Calculated properties

Bi₂PbTiO₆ (space group Pmm2, orthorhombic) by PBE (remark: doubtful) => hole effective mass (harmonic mean over directions) 1.093 m_0
PNbS₄ (space group I-4, tetragonal), (001) in-plane biaxial strain of +2%, no out-of-plane cell relaxation by r2SCAN (remark: without LO-TO splitting) => ω_max(Γ) 434 cm⁻¹
ZnPb (space group Pm-3m, cubic) by PBE => stiffness matrix element C44 3.27 GPa, Poisson's ratio (Voigt–Reuss–Hill average) 0.459, longitudinal acoustic velocity (polycrystalline average) 2.270 km/s, polycrystalline transverse sound velocity 0.624 km/s, elastic Debye temperature θ_D 72.90 K
ZnZrN₂ (space group Ima2, orthorhombic) by PBE => hole effective mass (harmonic mean over directions) 0.779 m_0